DFT results

We ran r2SCAN on Bi6MoO12 (space group R-3, No. 148) and found that its density ρ is 8.75 g/cm^3, its energy relative to the most stable decomposition products is 31 meV/atom and its E_coh per atom is 4.29 eV per atom.
When Na2BiCuCl6 (space group R3, No. 146) is calculated with r2SCAN+rVV10, the magnetic moment per atom is 0.0 μB/atom.